{"formula": "MgSc6S8", "sg": "P-1", "case": "(212) surface", "xc": "r²SCAN", "work function φ [eV]": 3.03}
{"formula": "rhombohedral Sc2AsSe(10-14) slab", "sg": "No. 166", "xc": "r²SCAN", "work function φ [eV]": 3.29}